formula, symmetry, system, functional, separation of the neighboring silicon atoms pulled apart most when sheared to 0% strain [Å], separation of the neighboring silicon atoms pulled apart most when sheared to 1.4% strain [Å], separation of the neighboring silicon atoms pulled apart most when sheared to 3.5% strain [Å], separation of the neighboring silicon atoms pulled apart most when sheared to 7% strain [Å], separation of the neighboring silicon atoms pulled apart most when sheared to 10.5% strain [Å], separation of the neighboring silicon atoms pulled apart most when sheared to 14% strain [Å]
NiSi2, Fm-3m, "fluorite-type structure, in shear on (001) along [100], other stresses relaxed", r²SCAN, 2.692, 2.708, 2.729, 2.750, 2.773, 2.817